Calculations on an O atom (bonded to 1 Ga and 3 Zn; 3.80 Å from the defect) at interstitial H (charge +1; as a hydroxyl; nearest metals Zn at 2.5 Å, Ga at 2.5 Å, Zn at 2.5 Å, Ga at 2.7 Å and Zn at 3.0 Å) in amorphous InGaZnO4 of low density (5.53 g/cm³) with DFT (r2SCAN) (remark: such values missed their lab check; a learned potential made the glass) yield a quadrupole coupling C_Q of ¹⁷O of -3.46 MHz and a field-gradient asymmetry η of 0.87.